First-principles data

Q: What does rev-vdW-DF2 give for an Ag substitutional on Sc in discandium carbide (P3̄m1) (1 of 18 replaced) (remark: doubtful: it includes the strain energy of another functional's geometry)?
A: The substitutional energy is 1.66 eV.